Computed values

At the r2SCAN shifted to the HSE06 gap level, trigonal CdTiTeO6 (P-31c) shows a refractive index at long wavelengths of 2.04, an electronic permittivity of 4.17, a refractive index at 589 nm of 2.10, a birefringence at long wavelengths of 0.135, a birefringence at 589 nm of 0.148 and a Abbe number of 27.
At the r2SCAN shifted to the HSE06 gap+SOC level, Y2PoS2 (P-3m1) shows a refractive index at long wavelengths of 2.76, an electronic permittivity of 7.62, a refractive index at 589 nm of 3.17, a birefringence at long wavelengths of 0.017, a birefringence at 589 nm of 0.144 and an onset of direct absorption at 1 per μm of 2.21 eV.
At the r2SCAN shifted to the HSE06 gap level, trigonal CsLuMo2O8 (P-3m1) shows a refractive index at long wavelengths of 1.78, an electronic permittivity of 3.17, a refractive index at 589 nm of 1.82, a birefringence at long wavelengths of 0.031, a birefringence at 589 nm of 0.032 and a Abbe number of 31.
At the r2SCAN+rVV10 shifted to the HSE06 gap level, Cs2RbZrCl6 (R-3m) shows a refractive index at long wavelengths of 1.71, an electronic permittivity of 2.92, a refractive index at 589 nm of 1.59, a birefringence at long wavelengths of 0.022, a birefringence at 589 nm of 0.008 and an onset of direct absorption at 1 per μm of 1.66 eV.
At the r2SCAN+rVV10 shifted to the HSE06 gap level, monoclinic C5H8N4O (P2_1/c) shows a refractive index at long wavelengths of 1.69, an electronic permittivity of 2.85, a refractive index at 589 nm of 1.72, a birefringence at long wavelengths of 0.299, a birefringence at 589 nm of 0.322 and a Abbe number of 32.
According to r2SCAN+U+rVV10 shifted to the HSE06 gap, monoclinic TlAgFe2Br8 (C2/m) has a refractive index at long wavelengths of 2.07, an electronic permittivity of 4.29, a refractive index at 589 nm of 2.33, a birefringence at long wavelengths of 0.027, a birefringence at 589 nm of 0.088 and an onset of direct absorption at 1 per μm of 2.35 eV.
At the r2SCAN+rVV10 shifted to the HSE06 gap level, Ba2ScAlS5 (Cmc21) shows a refractive index at long wavelengths of 2.26, an electronic permittivity of 5.12, a refractive index at 589 nm of 2.37, a birefringence at long wavelengths of 0.050, a birefringence at 589 nm of 0.062 and a Abbe number of 16.
At the r2SCAN+rVV10 shifted to the HSE06 gap level, monoclinic Sb3AsS6 (P2_1/m) shows a refractive index at long wavelengths of 3.45, an electronic permittivity of 11.9, a refractive index at 589 nm of 3.86, a birefringence at long wavelengths of 0.603, a birefringence at 589 nm of 1.010 and an onset of direct absorption at 1 per μm of 1.00 eV.
According to r2SCAN shifted to the HSE06 gap, Li4InSbO6 (C2) has a refractive index at long wavelengths of 1.81, an electronic permittivity of 3.29, a refractive index at 589 nm of 1.84, a birefringence at long wavelengths of 0.030, a birefringence at 589 nm of 0.031 and a Abbe number of 45.
At the r2SCAN shifted to the HSE06 gap level, tetragonal Sr2MgRhO6 (I4/m) shows a refractive index at long wavelengths of 2.96, an electronic permittivity of 8.76, a refractive index at 589 nm of 2.16, a birefringence at long wavelengths of 0.053, a birefringence at 589 nm of 0.592 and an onset of direct absorption at 1 per μm of 1.34 eV.
According to r2SCAN+U shifted to the HSE06 gap, Bi2FeTiO6 (P1) has a refractive index at long wavelengths of 2.47, an electronic permittivity of 6.08, a refractive index at 589 nm of 2.62, a birefringence at long wavelengths of 0.102, a birefringence at 589 nm of 0.134 and an onset of direct absorption at 1 per μm of 2.52 eV.
According to r2SCAN+rVV10 shifted to the HSE06 gap, rhombohedral Rb5K3H8 (R-3m) has a refractive index at long wavelengths of 1.61, an electronic permittivity of 2.58, a refractive index at 589 nm of 1.65, a birefringence at long wavelengths of 0.000, a birefringence at 589 nm of 0.000 and a Abbe number of 17.
At the r2SCAN+rVV10 shifted to the HSE06 gap level, monoclinic MgSnI4 (C2/m) shows a refractive index at long wavelengths of 2.37, an electronic permittivity of 5.61, a refractive index at 589 nm of 2.56, a birefringence at long wavelengths of 0.138, a birefringence at 589 nm of 0.184 and a Abbe number of 8.7.
At the r2SCAN+U shifted to the HSE06 gap level, NiB2S4O16 (C2/c) shows a refractive index at long wavelengths of 1.60, an electronic permittivity of 2.57, a refractive index at 589 nm of 1.61, a birefringence at long wavelengths of 0.025, a birefringence at 589 nm of 0.026 and a Abbe number of 81.
At the r2SCAN+U shifted to the HSE06 gap level, monoclinic Sr2CrWO6 (P2_1/c) shows a refractive index at long wavelengths of 2.48, an electronic permittivity of 6.17, a refractive index at 589 nm of 2.00, a birefringence at long wavelengths of 0.142, a birefringence at 589 nm of 0.306 and an onset of direct absorption at 1 per μm of 1.39 eV.
At the r2SCAN shifted to the HSE06 gap level, Bi2WO6 (Pca21) shows a refractive index at long wavelengths of 2.34, an electronic permittivity of 5.48, a refractive index at 589 nm of 2.43, a birefringence at long wavelengths of 0.051, a birefringence at 589 nm of 0.063 and a Abbe number of 22.
According to r2SCAN+rVV10 shifted to the HSE06 gap, triclinic C13H15N3O2 (P-1) has a refractive index at long wavelengths of 1.79, an electronic permittivity of 3.21, a refractive index at 589 nm of 1.86, a birefringence at long wavelengths of 0.461, a birefringence at 589 nm of 0.562 and a Abbe number of 15.
At the r2SCAN shifted to the HSE06 gap level, hexagonal Ca3C3Te (P-6m2) shows a refractive index at long wavelengths of 2.46, an electronic permittivity of 6.05, a refractive index at 589 nm of 2.79, a birefringence at long wavelengths of 0.549, a birefringence at 589 nm of 0.939 and an onset of direct absorption at 1 per μm of 2.53 eV.
At the r2SCAN+rVV10 shifted to the HSE06 gap level, triclinic PbCdGe2Cl8 (P-1) shows a refractive index at long wavelengths of 2.02, an electronic permittivity of 4.09, a refractive index at 589 nm of 2.10, a birefringence at long wavelengths of 0.068, a birefringence at 589 nm of 0.080 and a Abbe number of 19.
At the r2SCAN shifted to the HSE06 gap level, monoclinic RbNaAgF6 (C2) shows a refractive index at long wavelengths of 1.62, an electronic permittivity of 2.61, a refractive index at 589 nm of 1.71, a birefringence at long wavelengths of 0.060, a birefringence at 589 nm of 0.118 and an onset of direct absorption at 1 per μm of 2.25 eV.
At the r2SCAN shifted to the HSE06 gap level, CsGeB3O7 (Pna21) shows a refractive index at long wavelengths of 1.58, an electronic permittivity of 2.50, a refractive index at 589 nm of 1.59, a birefringence at long wavelengths of 0.022, a birefringence at 589 nm of 0.022 and a Abbe number of 73.
At the r2SCAN shifted to the HSE06 gap+SOC level, orthorhombic K5I4Cl (Immm) shows a refractive index at long wavelengths of 1.70, an electronic permittivity of 2.88, a refractive index at 589 nm of 1.73, a birefringence at long wavelengths of 0.004, a birefringence at 589 nm of 0.005 and a Abbe number of 28.
At the r2SCAN+rVV10 shifted to the HSE06 gap level, monoclinic TaNbS4 (Pm) shows a refractive index at long wavelengths of 4.43, an electronic permittivity of 19.6, a refractive index at 589 nm of 2.83, a birefringence at long wavelengths of 2.168, a birefringence at 589 nm of 0.646 and an onset of direct absorption at 1 per μm of 0.65 eV.
At the r2SCAN shifted to the HSE06 gap+SOC level, tetragonal RbBaPaO4 (I4mm) shows a refractive index at long wavelengths of 1.85, an electronic permittivity of 3.42, a refractive index at 589 nm of 1.88, a birefringence at long wavelengths of 0.069, a birefringence at 589 nm of 0.071 and a Abbe number of 43.